compound	system	functional	remark	infrared intensity (per cell, field normal to the surface) [km/mol]
alpha-cristobalite SiO2 (101) surface carrying 4.9 × 10¹⁴ single silanols/cm²	band of the torsion of OH bonded to Si (mixed with the bend of OH bonded to Hf; one mode per cell) at the reacting site after the step O-Hf(C5H5)2Cl* + H2O → O-Hf(C5H5)2(OH)* + HCl (earlier: HfCp2Cl2 binds at O-H and loses Cl as HCl), cell area 1.6 nm²	r2SCAN+rVV10	not checked against measurements; the product may have lower forms	0.1